Simulation summary

Substitutional niobium on the tin site in TiSnS3Se (P3m1, no. 156) (1 in 4) was studied in PBE+D3(BJ), where its lattice constant a equals 3.548 Å, its lattice constant c equals 11.58 Å, its mean distance from the doped site to its 6 nearest neighbours equals 2.475 Å and its change in volume per atom equals -1.064 %.

Within PBEsol, Y3ScGaInN6 (Cm, no. 8) (remark: doubtful: the cell and its end members may not have kept one structure) is found to have an energy of mixing from Y3Sc2InN6 and Y3Ga2InN6 in the Cm structure of 10.37 meV/atom.

Within r2SCAN, BaSrZrTiO6 (Pmmm, no. 47) is found to have a mean distance from Sr to its 12 nearest neighbours of 2.865 Å.

Substitutional bismuth in sulphur (P3221, no. 154) (1 in 27) was studied in MACE-MPA-0+D3(BJ) (machine-learned potential), where its substitution energy equals -0.18 eV.